First-principles data

La3Ni2Cu2Ge2Si2 [Immm] | r2SCAN | Si 3p partial density of states at the Fermi level per eV per Si atom 0.41
LaMgAuSn [F4̄3m] | r2SCAN | La 5d partial density of states at the Fermi level per eV per La atom 0.19 | La 4f partial density of states at the Fermi level per eV per La atom 0.071 | Au 5d partial density of states at the Fermi level per eV per Au atom 0.020 | Sn 5s partial density of states at the Fermi level per eV per Sn atom 0.018 | Sn 5p partial density of states at the Fermi level per eV per Sn atom 0.16
NiZnGe [F-43m] | r2SCAN | Ni 3d partial density of states at the Fermi level per eV per Ni atom 0.47 | Zn 3d partial density of states at the Fermi level per eV per Zn atom 0.018 | Ge 4s partial density of states at the Fermi level per eV per Ge atom 0.054 | Ge 4p partial density of states at the Fermi level per eV per Ge atom 0.50
La3Ir2Ge7 [Cmmm] | r2SCAN | La 5d partial density of states at the Fermi level per eV per La atom 0.47 | La 4f partial density of states at the Fermi level per eV per La atom 0.12 | Ir 5d partial density of states at the Fermi level per eV per Ir atom 0.60 | Ge 4s partial density of states at the Fermi level per eV per Ge atom 0.055 | Ge 4p partial density of states at the Fermi level per eV per Ge atom 0.36
GdYbAg₂ [Fm3̄m] | r2SCAN | Gd 5d partial density of states at the Fermi level per eV per Gd atom 0.92 | Gd 4f partial density of states at the Fermi level per eV per Gd atom 0.057 | Yb 5d partial density of states at the Fermi level per eV per Yb atom 0.71 | Yb 4f partial density of states at the Fermi level per eV per Yb atom 1.44 | Ag 4d partial density of states at the Fermi level per eV per Ag atom 0.055
LaYRhZn [F4̄3m] | r2SCAN | La 5d partial density of states at the Fermi level per eV per La atom 0.68 | La 4f partial density of states at the Fermi level per eV per La atom 0.087 | Y 4d partial density of states at the Fermi level per eV per Y atom 0.52 | Rh 4d partial density of states at the Fermi level per eV per Rh atom 0.38 | Zn 3d partial density of states at the Fermi level per eV per Zn atom 0.011
Ni₈BAs₂ [C2/m] | r2SCAN | Ni 3d partial density of states at the Fermi level per eV per Ni atom 0.51 | B 2p partial density of states at the Fermi level per eV per B atom 0.16 | As 4s partial density of states at the Fermi level per eV per As atom 0.042 | As 4p partial density of states at the Fermi level per eV per As atom 0.22
Ca₃Au₂Bi [P3̄m1] | r2SCAN | Ca 3d partial density of states at the Fermi level per eV per Ca atom 0.24 | Au 5d partial density of states at the Fermi level per eV per Au atom 0.025 | Bi 6s partial density of states at the Fermi level per eV per Bi atom 0.010 | Bi 6p partial density of states at the Fermi level per eV per Bi atom 0.11